beta-Si3N4, V_Si, charge 0, spin 1, about Cs symmetry, nucleus: N with 3 Si at 1.77 Å, 3.14 Å from the atom with the most spin by HSE06 -> PAW-sphere p spin population of the atom 0.023 electrons
monoclinic HfO2 in P21/c, Co on Hf's site, charge -1, spin 2, about C1 symmetry, nucleus: O with 1 Co at 1.93 Å and 2 Hf at 2.07 to 2.12 Å, 1.93 Å from the atom with the most spin by HSE06 -> PAW-sphere p spin population of the atom 0.153 electrons
α-quartz SiO2, Mg_Si–N_O pair, charge -1, spin 1, about C1 symmetry, nucleus: O with 2 Si at 1.60 to 1.61 Å, 2.7 Å from the atom with the most spin by HSE06 -> PAW-sphere p spin population of the atom 0.018 electrons
corundum (Al2O3), Sn_Al, charge 0, spin 1/2, about C3 symmetry, nucleus: O with 3 Al at 1.82 to 1.93 Å and 1 Sn at 2.07 Å, 2.07 Å from the atom with the most spin, mean of 3 alike by HSE06 (remark: this charge is never the stable one) -> PAW-sphere p spin population of the atom 0.102 electrons